{"compound": "cleavage of the In–N bond by H3PO4 in water for the InF2(H2O)-NHIn(OH)2(H2O) cluster model of InN", "system": "3 extra explicit H2O, [etchant] = 1 M, incoming ligand coordinates to the metal first", "method": "ωB97M-V/C-PCM//B3LYP-D4", "remark": "this method missed its lab check; includes the metal's uptake of water; the metal may hold too few waters; forms with a further bridge, which can be much lower, were left out", "reactant-complex free energy at 25 °C, referenced to the free reactants [kJ mol⁻¹]": -109.5, "Gibbs free energy of the first transition state (In-O bond formation) relative to the separated reactants at 25 °C [kJ mol⁻¹]": -86.9, "G(intermediate) − G(separated reactants) at 25 °C (bond intact, new non-aqua ligand on the metal) [kJ mol⁻¹]": -127.2, "ΔG(separated reactants → TS2) for In–N bond cleavage with transfer of hydrogen at 25 °C [kJ mol⁻¹]": -35.2, "G(product complex) − G(separated reactants) at 25 °C [kJ mol⁻¹]": -146.9}
{"compound": "the aqueous oxidation of the Si-P bond of SiH2(OH)-PH2 (a cluster model of phosphorus-doped silicon) by H2O2 with HF", "system": "3 further explicit waters, etchant at 1 mol/L, its parts already together, multistep oxidation", "method": "LC-ωPBE-D3(BJ)/SMD//B3LYP-D4", "remark": "this method missed its lab check", "reactant-complex free energy at 25 °C, referenced to the free reactants [kJ mol⁻¹]": 19.3, "Gibbs activation energy ΔG‡ of TS1 measured from the separate reactants (2 H transfers with formation of the Si-O bond, 25 °C) [kJ mol⁻¹]": 44.2, "free energy of the adduct intermediate relative to the isolated reactants at 25 °C [kJ mol⁻¹]": 44.8, "G(TS2) − G(separated reactants), P–O forms, Si–P breaks, O–O breaks, 3 H transfers, 25 °C [kJ mol⁻¹]": 112.4, "G(product complex) − G(separated reactants) at 25 °C [kJ mol⁻¹]": -421.8}
{"compound": "Ge–Si bond oxidation by aqueous H2O2/NH3 in the GeH(SiH3)2-SiH3 cluster model of SiGe", "system": "1 mol dm⁻³ preassociated etchant, 3 further water molecules treated explicitly, oxidation in more than one elementary step", "method": "PBE0-D3(BJ)/SMD//B3LYP-D4", "remark": "this method missed its lab check", "reactant-complex free energy at 25 °C, referenced to the free reactants [kJ mol⁻¹]": 31.8, "Gibbs free energy of the first transition state (Si-O bond formation) relative to the separated reactants at 25 °C [kJ mol⁻¹]": 59.0, "G(intermediate) − G(separated reactants) with the bond still intact at 25 °C [kJ mol⁻¹]": 51.6, "Gibbs energy of the second transition state relative to the separated reactants (Ge-O forms, Ge-Si breaks, O-O breaks and 2 H transfers, 25 °C) [kJ/mol]": 71.6, "G(product complex) − G(separated reactants) at 25 °C [kJ mol⁻¹]": -367.0}
{"compound": "aqueous cleavage of the Si-H bond of Si-H at a corner of a ten-atom cage cut from silicon and capped with H, as on a (111) face (a cluster model of silicon) by NH2O⁻", "system": "associative attack at 1 molar etchant, with 3 more water molecules included explicitly", "method": "ωB97M-V/SMD//B3LYP-D4", "remark": "this method missed its lab check", "reactant-complex free energy at 25 °C, referenced to the free reactants [kJ mol⁻¹]": 22.8, "Gibbs free energy of the first transition state (Si-O bond formation) relative to the separated reactants at 25 °C [kJ mol⁻¹]": 32.2, "relative free energy ΔG of the adduct IM1 at 25 °C (separated reactants taken as zero) [kJ mol⁻¹]": 2.8, "ΔG‡(TS2) with respect to the separated reactants for Si–H bond scission at 25 °C [kJ mol⁻¹]": 102.2, "relative Gibbs energy ΔG of INT2 (bond cleaved, incoming group bound to the central atom, 25 °C, separated reactants as zero) [kJ mol⁻¹]": 73.7, "G_rel of the 3rd TS (H transfer, T = 25 °C, zero at separated reactants) [kJ mol⁻¹]": 83.7}
{"compound": "cleavage of the Si-C bond in SiF3-CH2OH by aqueous HF, a cluster model for as-deposited and plasma-treated low-k dielectrics", "system": "associative attack at 1 molar etchant, with 3 more water molecules included explicitly", "method": "ωB97M-V/C-PCM//B3LYP-D4", "remark": "this method missed its lab check", "reactant-complex free energy at 25 °C, referenced to the free reactants [kJ mol⁻¹]": 27.5, "Gibbs activation energy ΔG‡ of TS1 measured from the separate reactants (2 H transfers with formation of the Si-F bond, 25 °C) [kJ mol⁻¹]": 35.5, "free energy of the adduct intermediate relative to the isolated reactants at 25 °C [kJ mol⁻¹]": 7.6, "Gibbs energy of the second transition state relative to the separated reactants (Si-O forms, Si-C breaks and 3 H transfers, 25 °C) [kJ/mol]": 126.8, "G(product complex) − G(separated reactants) at 25 °C [kJ mol⁻¹]": -106.4}
{"compound": "the aqueous cleavage of the Si-Br bond of Si(SiH3)3-Br (a cluster model of silicon after a halogen's etch) by F⁻", "system": "2 further explicit waters, etchant at 1 mol/L, associative path", "method": "ωB97M-V/C-PCM//B3LYP-D4", "remark": "this method missed its lab check", "reactant-complex free energy at 25 °C, referenced to the free reactants [kJ mol⁻¹]": 29.2, "free energy of the adduct intermediate relative to the isolated reactants at 25 °C [kJ mol⁻¹]": -64.8, "G(product complex) − G(separated reactants) at 25 °C [kJ mol⁻¹]": -70.5}
{"compound": "attack of aqueous HF on SiH(SiH3)2–H (molecular model of Si) with Si–H bond rupture", "system": "no added explicit waters, c(etchant) = 1 mol dm⁻³, adduct-free direct pathway", "method": "r2SCAN-D4/SMD//B3LYP-D4", "remark": "this method missed its lab check", "reactant-complex free energy at 25 °C, referenced to the free reactants [kJ mol⁻¹]": 19.4, "G(TS) − ΣG(isolated reactants) at 25 °C for Si–F formation and Si–H scission with H transfer [kJ mol⁻¹]": 157.4, "G(product complex) − G(separated reactants) at 25 °C [kJ mol⁻¹]": -64.2}
{"compound": "the aqueous cleavage of the Si-Si bond of Si(OH)3-Si(SiH3)2GeH3 (a cluster model of SiGe) by water", "system": "3 further explicit waters, in pure water, associative path", "method": "PBE0-D3(BJ)/SMD//B3LYP-D4", "remark": "this method missed its lab check", "reactant-complex free energy at 25 °C, referenced to the free reactants [kJ mol⁻¹]": 0.2, "Gibbs free energy of the first transition state (Si-O bond formation) relative to the separated reactants at 25 °C [kJ mol⁻¹]": 59.9, "relative free energy ΔG of the adduct IM1 at 25 °C (separated reactants taken as zero) [kJ mol⁻¹]": 51.4, "ΔG(separated reactants → TS2) for Si–Si bond cleavage at 25 °C [kJ mol⁻¹]": 71.4, "relative Gibbs energy ΔG of INT2 (bond cleaved, incoming group bound to the central atom, 25 °C, separated reactants as zero) [kJ mol⁻¹]": 48.2, "G_rel of the 3rd TS (H transfer, T = 25 °C, zero at separated reactants) [kJ mol⁻¹]": 63.6}